DFT results

formula & space group & method & result \\
\hline
AgPd2Mn (100) & I4/mmm, #139 & r2SCAN & surface energy 1.43 J/m2 \\
NdSb2 (101) & Cmce, #64 & r2SCAN+rVV10 & work function 4.23 eV \\
Ag2Mg9Na & I4_1/amd, #141 & Meep, on r2SCAN & wire-grid extinction ratio at 365 nm 18.7 dB; wire-grid transmittance at 365 nm 73 % \\
TlSc3O & Pm-3m, #221 & r2SCAN+rVV10 & volume 17.3 Å³/atom \\
Hg2CaTe3 & Cc, #9 & ensemble Monte Carlo (on r2SCAN's valleys corrected by HSE06) & fall of the electrons' velocity between the field of its maximum and twice that field 28 %; maximum drift velocity of electrons 1.09 10⁷ cm/s; field at which electrons reach 90% of their maximum velocity 15 kV/cm; electron mobility along the field by Monte Carlo 730 cm²/(V s); field at the electrons' peak velocity 19 kV/cm; mean energy of electrons at 100 kV/cm 0.813 eV \\
β-WLa2O6 & - & HSE06 & calculated band gap 4.84 eV \\
Cd3Ga2Te6 & C2 & HSE06 & formation energy -0.51 eV/atom \\
Ti3HfN4 & Cmmm, #65 & r2SCAN & root-mean-square Fermi velocity 6.61 10⁵ m/s; plasma frequency along a 6.61 eV; plasma frequency along b 6.85 eV; plasma frequency along c 6.95 eV \\